First-principles data

gaseous tert-butanol (tBuOH), C atom (bonded to 3 H and C; one of 3 alike), free molecule; HSE06 ΔSCF on r2SCAN+rVV10 geometries; core-level C 1s binding energy (from the vacuum level, calibrated to one measured line): 290.54 eV; core-level C 1s binding-energy shift (relative to C bonded to 4 H in gaseous CH4): -0.30 eV
zincblende carborundum, pair made of a C vacancy and a C vacancy (V_C–V_C), ground-state structure at each charge state q; HSE06 (remark: not checked against measurements); relaxation volume (charge 0): -2.5 Å³; slope of the formation energy with tensile biaxial strain in the (001) plane (charge 0, minimum over orientations): -26 meV/%; slope of the formation energy with tensile biaxial strain in the (001) plane (charge 0, maximum over orientations): 85 meV/%; slope of the formation energy with tensile strain under uniaxial stress along [110] (charge 0, minimum over orientations): -86 meV/%; slope of the formation energy with tensile strain under uniaxial stress along [110] (charge 0, maximum over orientations): 176 meV/%
Si(100)-(2×1), with one OH and one H on each dimer, and every OH on the same side of the row, C atom (in C12H33HfN4; bonded to 2 H, N and C; C-N 1.48 Å, C-C 1.51 Å) of reacted Hf(NEtMe)4 (turned into C12H33HfN4 (with H from the slab, on O)), coverage 0.42 per nm²; PBEsol ΔSCF on r2SCAN+rVV10 geometries (remark: not checked against measurements; other products may be lower); core-level C 1s binding-energy shift (relative to C bonded to 2 H, N and C in gaseous Hf(NEtMe)4): -0.26 eV
gas-phase dissociative ionization e⁻ + GeF(dmamp) → GeF⁺ + dmamp + 2 e⁻, dmamp: 1-dimethylamino-2-methyl-2-propoxo; B2GP-PLYP-D3(BJ)//ωB97X-D3(BJ) (remark: not checked against measurements); thermochemical threshold energy at 0 K: 12.43 eV
α-cristobalite SiO2(101) with 4.9 single silanols per nm², after replacing 2.5 OH per nm² by F, reaction OH(surface) + 1/2 F2(g) → F(surface) + 1/2 O2(g) + 1/2 H2(g), 1.63 nm² cell; RPBE//r2SCAN+rVV10 (remark: not checked against measurements); mean reaction energy (from zero up to this coverage): -0.75 eV
F on O's site in amorphous Ga-Zn oxide (Ga:Zn = 2:1), at an O site originally bonded to Ga at 1.80 Å, Ga at 1.84 Å, Zn at 2.13 Å, Fermi level at the conduction band minimum, against ½F2 and ½O2; r2SCAN (remark: a learned potential made the glass; not checked against measurements; one site in one model; the ion has left its site, so it's more like an interstitial near a neutral vacancy); formation energy (charge -1): 0.12 eV
the reaction iPr-amd* → CH3CH(CH3)NC(CH2)NCH(CH3)CH3* + H* on Ni/Si-terminated NiSi(111), iPr-amd: N,N'-diisopropylacetamidinate; rev-vdW-DF2; C-H distance in the transition state (breaking bond): 1.53 Å; magnitude of the transition state's imaginary frequency (rigid slab): 899 cm-1; net Bader charge on the adsorbate in the transition state: -1.47 e; zero-point correction to the forward barrier: -0.16 eV
monoclinic HfO2 [P21/c], La on Hf's site next to a vacancy of O, charge +2, spin 1/2, on the O site with 3 Hf at a mean 2.08 Å, about C1 symmetry, nucleus: Hf with 6 O at 1.98 to 2.13 Å, 2.13 Å from the atom with the most spin; PBEsol on HSE06 geometries (remark: the isotropic part lacks core polarization); isotropic ¹⁷⁷Hf hyperfine coupling a: -16.9 MHz; axial ¹⁷⁷Hf hyperfine coupling b (A∥ = a + 2b): 0.01 MHz